DFT results

[hybrid DFT (HSE06)] In2Ga2AlAs5 (indium gallium aluminum arsenide) [I-4m2, No. 119], (100) facet, film 8.2 angstroms in thickness: electron affinity χ = 3.78 eV
[DFT (r2SCAN)] YLuO3 [R-3], (0001) surface, 9.9 Å film: calculated lowest direct band-gap energy E_dir = 2.926 eV
[DFT (r2SCAN)] Cd1 P2 Si1 [I-42d, No. 122], Sn_{Cd} center, 1 in every 8 substituted: cell parameter a = 5.763 Å, lattice constant c = 10.35 Å, mean dopant-site bond length (CN = 4) = 2.686 Å, per-atom volume change ΔV/V0 = 1.130 %
[DFT (r2SCAN)] Mg2CdHg4Te7 (magnesium cadmium mercury telluride) [Cm, No. 8], As_{Te} center (site 5 of 7), 1 in every 21 substituted: cell parameter a = 7.984 Å, unit cell dimension b = 4.608 Å, lattice constant c = 26.41 Å, mean dopant-site bond length (CN = 4) = 2.580 Å, per-atom volume change ΔV/V0 = -1.234 %
[DFT-PBEsol] C1 Si5 [P2/m, No. 10], Sb_{Si} center (site 3 of 5), 1 in every 20 substituted: density of states within about 0.4 eV of the Fermi energy = 0.148 states/eV per atom
[DFT-PBEsol] FrCrSe2 (francium chromium selenide) [R-3m, No. 166]: net magnetic moment μ = 0.75 μB/atom
[LDA+U] Cr1 In1 O8 Sc1 W1 [P3m1, No. 156]: average electron effective mass = 1.93 mₑ
[MACE-MPA-0 (machine-learned potential)] zinc-blende Si0.5Ge0.5, Re_{Si} center, 1 in every 27 substituted: substitution energy = 3.39 eV
[hybrid DFT (HSE06)] Cd5 Mg3 S6 Se2 [Cm, No. 8], neutral V_{S} center (site 3 of 6), 32-atom supercell, elemental reference states (remark: doubtful: it includes the strain energy of another functional's geometry): E_form = 3.10 eV
[DFT-PBEsol] intermetallic Fe5MnCoNi5 [Cm, No. 8]: volume per atom = 10.9 Å^3/atom
[optB86b-vdW] intermetallic SrMg5In2(010) surface [Immm, No. 71], film 13.0 angstroms in thickness: calculated band gap Eg = 0.00 eV
[hybrid DFT (HSE06)] intermetallic HfZr2NbZn8 [Cm, No. 8], neutral V_{Zr} center (next to 1 Nb, 12 Zn and 3 Zr), 36-atom host supercell: density of states within about 0.4 eV of the Fermi energy = 0.617 states/eV per atom
[HSE06+D3] Pt1 S9 Se1 Sn4 [Cm, No. 8], Pb_{Sn} center (site 4 of 4), 25% Pb substitution: cell parameter a = 22.31 Å, unit cell dimension b = 3.669 Å, lattice constant c = 8.772 Å, mean dopant-site bond length (CN = 6) = 2.640 Å, per-atom volume change ΔV/V0 = 1.122 %
[hybrid DFT (HSE06)] As2 Bi1 La4 Se1 [P2/m, No. 10], neutral V_{As} center (site 1 of 2), 32-atom host supercell: density of states within about 0.4 eV of the Fermi energy = 0.326 states/eV per atom
[DFT (LDA)] O9 Te4 [R-3, No. 148], Nb_{Te} center (6-fold site), 1 in every 8 substituted: calculated largest energy gap near the Fermi level = 2.365 eV, calculated energy gap between occupied and unoccupied states = 0.000 eV
[DFT (r2SCAN)] Ti2O3 [Immm], P substituting for O (site 1 of 2), 1 in 27: cell parameter a = 3.015 Å, unit cell dimension b = 3.903 Å, lattice constant c = 9.260 Å, mean dopant-site bond length (CN = 4) = 2.227 Å, per-atom volume change ΔV/V0 = 3.713 %
[LDA+U] LiSrCuF6 [P312], O substituting for F, 1 in 18: M_tot per cell = 7 Bohr magnetons, largest on-site spin moment = 1.254 Bohr magnetons
[hybrid DFT (HSE06)] intermetallic VW8Mo4(10-11) surface [R-3m, No. 166], film 11.4 angstroms in thickness: density of states within about 0.2 eV of the Fermi energy = 0.491 states/eV per atom
[hybrid DFT (HSE06)] Am1 Cl1 O1 [P4/nmm, No. 129], neutral Cu_{i} center, 24-atom host supercell (remark: doubtful): density of states within about 0.4 eV of the Fermi energy = 0.170 states/eV per atom, DOS spin polarization near EF = 100 %
[GAM] Ta2Nb3C4 [C2/m], neutral Nb interstitial, 27-atom cell, from the pure elements (remark: doubtful: it includes the strain energy of another functional's geometry): E_form = 6.83 eV
[optB88-vdW] Cl2 H1 La1 [P63/mmc, No. 194]: calculated largest energy gap near the Fermi level = 3.933 eV, calculated energy gap between occupied and unoccupied states = 3.933 eV
[hybrid DFT (HSE06)] InCdBr3 [Pnma]: calculated band gap Eg = 2.59 eV
[DFT (LDA)] intermetallic ZrTi2In5(100) surface [I4/mmm, No. 139], film 8.5 angstroms in thickness: density of states within about 0.2 eV of the Fermi energy = 0.927 states/eV per atom
[DFT (r2SCAN)] intermetallic Nb3V2W3 [Cmmm, No. 65]: volume per atom = 16.0 Å^3/atom